First-principles data

At the transition-state theory on rev-vdW-DF2//r2SCAN+rVV10 level, HfCl4 adsorbed on a full inhibitor layer of butanal (bound by butanal → C4H7O* + ½ H2; 3.8 per nm²) on clean (0001) surface of ruthenium (in-plane cell area 1.57 nm², pressure of the gas 10 Pa) (remark: not checked against measurements; it binds more strongly between the inhibitors; with estimated vibrations) shows a log10 of the fractional coverage of physisorbed or chemisorbed intact molecules in equilibrium with the gas at 250 °C, not counting reactions of -9.4.

According to transition-state theory on HSE06-D3(BJ)//r2SCAN+rVV10, acetylacetone (enol) adsorbed on amorphous WO3 with 4.1 OH per nm² (a model of tungsten's native oxide) (1.46 nm² cell, gas at 10 Pa) (remark: not checked against measurements; one patch of a glass that a learned potential made) has a log10 of the fractional coverage of physisorbed or chemisorbed intact molecules in equilibrium with the gas at 250 °C, not counting reactions of -5.4.